Task: estimate the AM05 result for Pt₆SnPb (Fm-3m, #225) (1/1 superlattice).
Answer: N(E) within ~0.4 eV of EF 0.348 states/eV per atom

Q: What does HSE06 give for Zr₂CoNiGe₂ (Pmc2₁, #26) (1/1 superlattice)?
A: The N(E) within ~0.4 eV of EF is 0.407 states/eV per atom.

Task: estimate the LDA result for HfTiRhAu₃ (P4mm, #99) (1/1 superlattice).
Answer: N(E) within ~0.4 eV of EF 0.618 states/eV per atom

Task: estimate the r2SCAN result for Fe2Co2PtNi (P6/mmm) (2 + 2 superlattice).
Answer: N(E) within ~0.4 eV of EF 0.678 states/eV per atom, DOS spin polarization near EF -65.59 % and maximum spin magnetic moment on a single atom 2.909 Bohr magnetons